MACE-MPA-0 (machine-learned potential) gives LuAlTa2O8 [Imm2] a formation enthalpy of -3.21 eV per atom.
PET-OMAD-S (machine-learned potential) gives RhPS [P213] a B0 of 166 GPa.
MACE-MPA-0+D3(BJ) (machine-learned potential) predicts that dicalcium diphosphate (Ca2P2O7) [C2/m] (remark: without LO-TO splitting) has a highest phonon wavenumber at q = 0 (without LO–TO splitting) of 1055 1/cm.
hybrid DFT (HSE06) predicts that Ta2NbMo3 [R-3m] (on the lattice of Hf2NbMo3) has a mean density of states in a window of roughly ±0.2 eV centred on EF of 0.480 states/eV per atom.
DFT (PBEsol) gives Ir2RhAl3 [Cmmm] a softest optical mode frequency at q = 0 (negative if unstable) of 109.6 1/cm.
PET-MAD-S 1.6 (machine-learned potential) predicts that geikielite (magnesium titanium trioxide) (-3% uniaxial strain along [0001]) has a lattice thermal conductivity at 300 K, averaged over x, y and z of 13.94 W/m-K, a κL perpendicular to c at 300 K of 14.07 W/m-K, a c-axis component of the lattice thermal conductivity tensor at 300 K of 13.68 W/m-K and a Tr(κL)/3 at 300 K with zero isotopic mass variance of 14.10 W/m-K. Experimentally, unstrained MgTiO3 (R-3) has a thermal conductivity of 7.53 W/(m K) (commercial dielectric ceramic grade) and a thermal conductivity of 6.7 W/(m K) (ceramic, 298 K, 1.7% porosity).
DFT (PBEsol) gives scandium sesquiselenide (Sc2Se3) [R-3c] a softest optical mode frequency at q = 0 (negative if unstable) of 72.22 1/cm.
SevenNet-0 (machine-learned potential) predicts that RbYIn2F6 [R3] has a B0 of 11 GPa.